Calculated properties

Within PBE0-D3(BJ)//ωB97X-D3(BJ), the loss of NH₂ from Ti(NH₂)₃ to give Ti(NH₂)₂ in the gas phase (remark: not checked against measurements) is found to have a bond dissociation energy (BDE) at 0 K of 3.99 eV.
Within transition-state theory on HSE06-D3(BJ)//r²SCAN+rVV10, the reaction BuPO3H2 → O2P(OH)Bu* + H* (by O-H scission; BuPO3H2 = butylphosphonic acid) on OH-terminated amorphous HfO₂ (6.7 OH nm⁻²) (lateral cell area 1.19 nm², under 10 Pa of gas) (remark: r2SCAN+rVV10 missed its lab check on sticking probabilities; a lower path may exist; one patch of a glass that a learned potential made; with estimated vibrations) is found to have a base-10 logarithm of the unimolecular rate constant from the adsorbed state in s⁻¹ at 250 °C of 12.9.
Within r2SCAN, a Zr vacancy in zircon (ZrSiO₄) (lowest-energy structure taken separately for each charge) (remark: a doubtful state; not checked against measurements) is found to have an ε(2−/4−) − Ev of 1.16 eV, a shift per unit pressure of the (-2/-4) defect level measured from the valence band edge, ET − EV of 20 meV/GPa and a pressure coefficient of the energy separation from the (-2/-4) level up to the CBM of 8 meV/GPa.
Within RPBE on rescaled rev-vdW-DF2 geometries, B penetration into Al₃Sc(111) (Al/Sc termination) (1.1 boron atoms nm⁻², surface to subsurface (depth ≤ 2.15 Å), most stable site in each region) (remark: not checked against measurements) is found to have an overall barrier height excluding zero-point energy of 0.82 eV.